reaction Ir(MeCp)(cod)* → Ir(MeCp)* + cod* on Ir(211), cod: 1,5-cyclooctadiene by harmonic transition-state theory on optB88-vdW//rev-vdW-DF2 (remark: the same calculation in rev-vdW-DF2 missed its lab check on barriers; DFT didn't follow the whole path; an earlier saddle may be higher) → log10 of the forward rate constant in s⁻¹ (200 °C) 5.2, log10 of the forward rate constant in s⁻¹ (300 °C) 6.7, log10 of the forward rate constant in s⁻¹ (400 °C) 7.7, log10 of the backward rate constant in s⁻¹ (300 °C, per site at unit coverages) -7.4, log10 of the reaction probability per collision from the gas (300 °C) 0.0
decomposition of adsorbed SiF(CH₃)₃ to adsorbed SiF(CH₃)₂ and adsorbed CH₃ on the Ru(0001) surface by harmonic transition-state theory on rev-vdW-DF2 (remark: this method missed its lab check on barriers) → log10 of the forward rate constant in s⁻¹ (200 °C) 3.1, log10 of the forward rate constant in s⁻¹ (300 °C) 4.3, log10 of the forward rate constant in s⁻¹ (400 °C) 5.2, log10 of the backward rate constant in s⁻¹ (300 °C, per site at unit coverages) -2.5, log10 of the reaction probability per collision from the gas (300 °C) -7.6
oxygen atom transfer from the adsorbed CH(O)CHCHCHCH ring to the Mo(321) surface to leave adsorbed Cp by harmonic transition-state theory on r2SCAN+rVV10//rev-vdW-DF2 (remark: the same calculation in rev-vdW-DF2 missed its lab check on barriers) → log10 of the forward rate constant in s⁻¹ (200 °C) 10.2, log10 of the forward rate constant in s⁻¹ (300 °C) 10.7, log10 of the forward rate constant in s⁻¹ (400 °C) 11.1, log10 of the backward rate constant in s⁻¹ (300 °C, per site at unit coverages) -7.9
decomposition of adsorbed Rh(CH₂CHCH₂)(CO)₂ to adsorbed Rh(CO)₂ and adsorbed CH₂CHCH₂ on the Rh(111) surface by harmonic transition-state theory on r2SCAN+rVV10//rev-vdW-DF2 (remark: the same calculation in rev-vdW-DF2 missed its lab check on barriers; DFT didn't follow the whole path; the slab's lower magnetic state isn't used) → log10 of the forward rate constant in s⁻¹ (200 °C) 7.9, log10 of the forward rate constant in s⁻¹ (300 °C) 8.7, log10 of the forward rate constant in s⁻¹ (400 °C) 9.2, log10 of the backward rate constant in s⁻¹ (300 °C, per site at unit coverages) 6.1, log10 of the reaction probability per collision from the gas (300 °C) 0.0